DFT results

Sr₂AgGa₃ [#187] by MS-PBEl -> E_form -0.4 eV per atom
RbYSSe [#160] by LDA -> E_form -1.9 eV per atom
ZnHgSe₂ [#156] by SOGGA11 -> E_form -0.4 eV per atom
In₄B₂N₄AsP [#8] by PET-OMat-S (machine-learned potential) -> E_form -0.1 eV per atom
Zr2Zn2GaGe [P-6m2] by PET-OMAD-S (machine-learned potential) -> E_form -0.5 eV per atom
Zr₂Cu₂GaAl [#187] by r²SCAN -> E_form -0.4 eV per atom
SnPt2S2Se4 [Cm] by BEEF-vdW (remark: doubtful: it relaxed to a cell whose proportions differ from the given one's by over 8%) -> E_form -0.4 eV per atom
Mg₂HgZn₂Se₅ [#160] by PBEsol -> E_form -0.8 eV per atom
ReTe2 [P63/mmc] by LDA -> E_form 0.2 eV per atom
In₄NSb₂As [#25] by r2SCAN+D3(BJ)-ATM -> E_form 0.0 eV per atom
Ti2Ni5Pd [I4/mmm] by PET-OMat-S (machine-learned potential) -> E_form -0.5 eV per atom
HgZn₄Se₃Te₂ [#44] by vdW-DF-cx (remark: doubtful: it includes the strain energy of another functional's geometry) -> E_form -0.4 eV per atom
Na3AuSe2 [R-3c] by PET-OMat-S (machine-learned potential) -> E_form -0.9 eV per atom
TaNb2TiC4 [P3m1] by BEEF-vdW -> E_form -0.2 eV per atom
BeZn₄S₄Se [#160] by r2SCAN+D4 -> E_form -1.0 eV per atom
LiSc₂AuO₂Te₂ [#115] by revTPSS (remark: doubtful: it includes the strain energy of another functional's geometry) -> E_form -1.8 eV per atom
InAl3AsPSb2 [Cm] by SCAN+rVV10 -> E_form -0.3 eV per atom
Zr₂ZnAl [#65] by RPA@r2SCAN (remark: doubtful: it includes the strain energy of another functional's geometry) -> E_form -0.4 eV per atom
SrCaMg₄Zn₂Sn₂ [#38] by PBEsol -> E_form -0.3 eV per atom
NiCu3 [Pmmm] by r2SCAN+rVV10 (remark: doubtful: it includes the strain energy of another functional's geometry) -> E_form 0.0 eV per atom
MgBeZnSe₃ [#156] by PBEsol -> E_form -0.8 eV per atom
RbMg₄P₂As [#123] by PBEsol -> E_form -0.6 eV per atom
barium thioaluminate [#66] by PET-MAD-S 1.6+D3(BJ) (machine-learned potential) -> E_form -1.8 eV per atom
YCrSi [#129] by PBEsol (remark: not the ground state; doubtful) -> E_form -0.4 eV per atom